Calculated properties

Crystal & Symmetry & System & Theory & Remark & Result \\
\hline
cassiterite (stannic oxide) & - & pair made of a zinc substitutional on tin and an aluminum substitutional on tin (ZnSn–AlSn), in its lowest form at each charge & r2SCAN meta-GGA & not checked against measurements & relaxation volume in charge state -2 with the Fermi level at the valence band maximum -5.5 Å³; relaxation volume ΔV_rel of the -2 charge state, Fermi energy at the conduction band edge -22.7 Å³ \\
o-hafnia & Pca2_1, no. 29 & pair made of the oxygen vacancy and an yttrium substitutional on hafnium (VO–YHf), in its lowest form at each charge & HSE06 hybrid DFT & not checked against measurements & Ω_rel at q = 0 4.2 Å³ \\
wurtzite aluminum nitride & P6_3mc, no. 186 & pair made of a native nitrogen interstitial and a zirconium substitutional on aluminum (N(i)–Zr(Al)), in its lowest form at each charge & HSE06 hybrid DFT & not checked against measurements & relaxation volume in charge state -2 with the Fermi level at the valence band maximum 17.6 Å³; relaxation volume ΔV_rel of the -2 charge state, Fermi energy at the conduction band edge 3.6 Å³; slope of defect formation energy vs. (001) biaxial tensile strain, charge state -2, Fermi level at VBM -676 meV/%; strain derivative of the defect formation energy for uniaxial stress along [100] (tensile strain positive), charge state -2, EF at the VBM, minimum over defect orientations -266 meV/%; maximum strain derivative of the defect formation energy over orientations, uniaxial tension along [100], charge state -2, Fermi level at the VBM -187 meV/% \\
alpha-aluminum oxide & - & pair made of a silicon substitutional on aluminum and a carbon substitutional on aluminum (SiAl–CAl), in its lowest form at each charge & DD-r²SCAN & not checked against measurements & relaxation volume in charge state +1 with the Fermi level at the valence band maximum -4.3 Å³; relaxation volume ΔV_rel of the +1 charge state, Fermi energy at the conduction band edge 3.7 Å³ \\
4H-silicon carbide & P6_3mc, no. 186 & pair made of a gallium substitutional on silicon and a chlorine substitutional on carbon (GaSi–ClC), in its lowest form at each charge & DD-r²SCAN & not checked against measurements & Ω_rel at q = 0 15.4 Å³; dE_f/dε for biaxial strain in the (001) plane, tension positive, q = 0 -473 meV/%; rate of change of the formation energy with uniaxial-stress tensile strain along [100], q = 0, lowest value over orientations -205 meV/%; strain derivative of the defect formation energy for uniaxial stress along [100] (tensile strain positive), charge state 0, maximum over defect orientations -156 meV/% \\
zinc-blende gallium(III) phosphide & - & pair made of the gallium vacancy and a silicon substitutional on gallium (VGa–SiGa), in its lowest form at each charge & r2SCAN meta-GGA & not checked against measurements & relaxation volume in charge state -1 with the Fermi level at the valence band maximum -15.4 Å³; relaxation volume ΔV_rel of the -1 charge state, Fermi energy at the conduction band edge -12.3 Å³; minimum dE_f/dε over defect orientations for biaxial tensile strain in the (001) plane, q = -1, EF at the VBM 83 meV/%; (dE_f/dε_∥)_max over orientations, (001) biaxial strain, tension positive, q = -1, EF = E_VBM 117 meV/%; strain derivative of the defect formation energy for uniaxial stress along [110] (tensile strain positive), charge state -1, EF at the VBM, minimum over defect orientations 15 meV/%; maximum strain derivative of the defect formation energy over orientations, uniaxial tension along [110], charge state -1, Fermi level at the VBM 84 meV/% \\
cubic yttria & Ia-3, no. 206 & pair made of a zirconium substitutional on yttrium and a fluorine substitutional on oxygen (ZrY–FO), in its lowest form at each charge & HSE06 hybrid DFT & not checked against measurements & relaxation volume in charge state -1 with the Fermi level at the valence band maximum 3.8 Å³; relaxation volume ΔV_rel of the -1 charge state, Fermi energy at the conduction band edge -0.8 Å³ \\
alpha-gallium(III) nitride & - & pair made of a magnesium substitutional on gallium and a boron substitutional on gallium (MgGa–BGa), in its lowest form at each charge & HSE06 hybrid DFT & not checked against measurements & Ω_rel at q = 0 -3.6 Å³; dE_f/dε for biaxial strain in the (001) plane, tension positive, q = 0 0 meV/%; rate of change of the formation energy with uniaxial-stress tensile strain along [100], q = 0, lowest value over orientations -25 meV/%; strain derivative of the defect formation energy for uniaxial stress along [100] (tensile strain positive), charge state 0, maximum over defect orientations 40 meV/% \\